Simulation summary

titanium tungsten nitride (Ti3WN4) [Pm-3m]
functional: r²SCAN
remark: metallic, and in good metals electrons carry most of the heat
ratio of bulk modulus to shear modulus: 1.87
speed of longitudinal sound waves: 8.16 km/s
transverse wave speed cT: 4.56 km/s
average acoustic velocity: 5.07 km/s
ΘD: 710 K
amorphous limit of the lattice thermal conductivity: 2.1 W/(m K)

europium cadmium arsenide (EuCd2As2) [P-3m1]
functional: r²SCAN+rVV10
Fermi-level density of states: 0.040 per eV per atom

ScMgAl intermetallic [P63/mmc]
functional: r²SCAN
Vzz(Sc): -1.61 ×10²¹ V/m²
Sc-site field-gradient asymmetry parameter: 0.00
magnitude of the Sc quadrupole coupling constant: 8.58 MHz
highest pure quadrupole resonance frequency of scandium: 1.84 MHz
Vzz(Mg): 0.01 ×10²¹ V/m²
Vzz(Al): -0.44 ×10²¹ V/m²

nickel gallium oxide (Ni2GaO4) [Fd-3m]
functional: r²SCAN+U
relative change in magnetic moment per unit volumetric strain, (dM/M)/(dV/V): 0.58
bulk modulus (K): 203 GPa